Computed values

With r²SCAN, we obtain for a suspended 1.06 nm diameter [100]-oriented nanowire of tantalum metal (Im3̄m, #229) (16 atoms per unit cell) (remark: magnetic here, unlike the bulk, perhaps spuriously; another spin state competes) a density of states at the Fermi level of 0.858 states/(eV atom).
Calculations on antipolar orthorhombic (Pbca) HfO2 with Gd on 3.12% of the cation sites and Ta on 3.12% of the cation sites (stress-free, one quasi-random Hf30GdTaO64 cell) with r2SCAN+rVV10 yield an effective coordination number of O of 3.4 and a mean bond length of O of 2.131 Å.
With r2SCAN+rVV10, we obtain for polar orthorhombic (Pca21) ZrO₂ with Sb on 6.25% of the cation sites and compensating vacancies on 1.56% of the O sites (cell and ions relaxed to zero stress, single Zr₃₀Sb₂O₆₃ SQS cell, single-domain state, 1 along the long axis, 3 along P measured from the fluorite phase) (remark: not checked against measurements) an elastic constant C11 of 345 GPa, an elastic constant C22 of 349 GPa, an elastic constant C33 of 344 GPa, an elastic constant C23 of 115 GPa, an elastic constant C13 of 104 GPa and an elastic constant C12 of 137 GPa.
Calculations on the reaction RuCl2(CO)3(g) + 1/3 Al(CH3)3(g) → Ru(s) + 1/3 AlCl3(g) + CH3Cl(g) + 3 CO(g) with ωB97M-V with measured sublimation enthalpies (remark: this method missed its lab check) yield a reaction enthalpy at 298 K of -0.13 eV.
With r2SCAN+rVV10, we obtain for Te-doped Pbcn HfO₂ (12.5 cat.% Te) (relaxed lattice parameters and positions (zero stress), one Hf₂₈Te₄O₆₄ SQS, no configurational averaging) (remark: not checked against measurements) a shortest edge of the pseudocubic cell of 4.986 Å, a middle edge of the pseudocubic cell of 5.210 Å and a longest edge of the pseudocubic cell of 5.628 Å.
With LAK on r2SCAN geometries, we obtain for a Ga atom (bonded to 4 O at 1.83 to 1.93 Å) in amorphous InGaZnO4 of low density (5.53 g/cm³) (defect-free, quenched sample 4) (remark: such values missed their lab check; a learned potential made the glass) a quadrupole coupling C_Q of ⁷¹Ga of 20.5 MHz.
With PBEsol + defect scattering theory, we obtain for Al2Y (Fd-3m) (remark: not checked against measurements; this defect holds the excess only above a site fraction of about 5e-13 at 400 °C) a residual resistivity per at.% of excess Y (dilute limit, with Y on Al's site as the compensating defect) of 48.8 μΩ cm.
Calculations on a hafnium dopant on a carbon site in 3C-silicon carbide (uncharged defect, hafnium relaxed away from the ideal site, effectively an interstitial with an adjacent vacancy) with GGA-PBEsol (remark: from a small supercell, whose images affect the defect strongly) yield a distance from Hf to C (the 3 nearest C among the neighbors of Hf and of its starting site) of 2.32 Å, a stretching force constant between Hf and C (the 3 nearest C among the neighbors of Hf and of its starting site) of 5.9 eV/Å², a distance from Hf to Si (the 3 nearest Si among the neighbors of Hf and of its starting site) of 2.36 Å, a stretching force constant between Hf and Si (the 3 nearest Si among the neighbors of Hf and of its starting site) of 15.5 eV/Å², a distance from Hf to Si (the 4th nearest Si among the neighbors of Hf and of its starting site) of 2.74 Å and a stretching force constant between Hf and Si (the 4th nearest Si among the neighbors of Hf and of its starting site) of 4.0 eV/Å².
With PBEsol ΔSCF on r2SCAN geometries, we obtain for a tin dopant on a magnesium site in B1 magnesia (charge 0, atom: Sn with 6 O at 2.30 to 2.31 Å, part of the defect) (remark: such values missed their lab check, which had only other elements) a core-level Sn 3d binding-energy shift (relative to Sn on Mg's site at charge +2) of -2.58 eV.
With ωB97M-V/SMD//B3LYP-D4, we obtain for the aqueous cleavage of the Si-N bond of Si(NHSiH3)3-NH2 (a cluster model of silicon nitride) by water (helped by acetic acid) (3 additional explicit water molecules, 1 M etchant, associative mechanism) (remark: this method missed its lab check; the change with temperature is unreliable; ωB97M-V's Si-N barriers are far below those from measured etch rates) a Gibbs energy barrier at 80 °C (largest rise from the reactants or any minimum reached first) of 46.4 kJ/mol and a log10 of the Eyring rate per bond in s⁻¹ (80 °C, 1 mol/L of etchant) of 6.0.
With RPBE//rev-vdW-DF2, we obtain for surface decomposition of CH₃CH(CH₃)CH₃* to CH₃CH(CH₂)CH₃* + H* on the Al termination of Al₃Ta(110) (remark: not checked against measurements) a reaction energy (each species adsorbed separately) of 0.73 eV.
With r2SCAN with a full core hole, we obtain for an O atom (of a hydroxyl; neighbours In at 2.19 Å (which has 6 O), In at 2.20 Å (6 O); H at 0.983 Å; 0.98 Å from the defect) at interstitial H (charge +1; as a hydroxyl; nearest metals In at 2.4 Å, In at 2.8 Å, In at 2.8 Å, In at 2.9 Å and Ga at 3.0 Å) in amorphous indium gallium zinc oxide with an atomic ratio of In:Ga:Zn = 4:1:1 (broadening = 1 eV, energy calibrated to expt. ZnO peak) (remark: not checked against measurements; a learned potential made the glass) a peak cross-section of the O K-edge absorption (1st of 3 peaks) of 0.72 Mb, a peak cross-section of the O K-edge absorption (2nd of 3 peaks) of 0.80 Mb and a peak cross-section of the O K-edge absorption (3rd of 3 peaks) of 1.31 Mb.
With r2SCAN-D4/SMD//B3LYP-D4, we obtain for Si–N bond rupture upon H₃PO₄ attack on the silicon nitride model compound Si(NH₂)₂F-NHSiH₃ in aqueous media (3 additional explicit water molecules, 1 M etchant, associative mechanism) (remark: this method missed its lab check; the change with temperature is unreliable; probably overstates the barrier, as another protonated group would leave first; ωB97M-V's Si-N barriers are far below those from measured etch rates) a log10 of the Eyring rate per bond in s⁻¹ (80 °C, 1 mol/L of etchant) of 8.9 and a log10 of the Eyring rate per bond in s⁻¹ (160 °C, 1 mol/L of etchant) of 9.3.
With one-shot HSE06 on r2SCAN+rVV10 orbitals and geometries, we obtain for a vacuum-separated Hf₀.₅Zr₀.₅O₂ (110) slab containing 8 cation layers and constructed from the monoclinic structure (space group P21/c) (alternating Hf and Zr planes, 1 O replaced by NH per 38 Å² cell on each surface) (remark: not checked against measurements; sensitive to the arrangement of H; the k-mesh can miss a band edge) an ionisation energy (face with the higher vacuum level) of 6.12 eV, an ionisation energy (face with the lower vacuum level) of 6.07 eV, an electron affinity (face with the higher vacuum level) of 1.24 eV, an electron affinity (face with the lower vacuum level) of 1.19 eV and a calculated band gap (counting any surface states) of 4.88 eV.
With r²SCAN, we obtain for a carbon dopant on an oxygen site in alpha-quartz silicon dioxide (P3₂21, #154) (net spin moment: 1 μB for charge +1, 2 μB for charge 0, metastable defect configuration for charge 0) (remark: one charge is never the lowest (negative U); such values missed their lab check) a relaxation energy (charge +1, from the geometry of charge 0) of 2.29 eV.
With r2SCAN+rVV10, we obtain for polar orthorhombic (Pca21) HfO₂ with Lu on 18.8% of the cation sites and compensating vacancies on 4.69% of the O sites (zero stress, single Hf₂₆Lu₆O₆₁ SQS, lowest-energy unconstrained switching path found, 32 f.u. reversed) (remark: not checked against measurements; the polar phase is strongly distorted; a more distorted form of the stress-free polar phase is lower) a switching barrier of 66.7 meV per formula unit.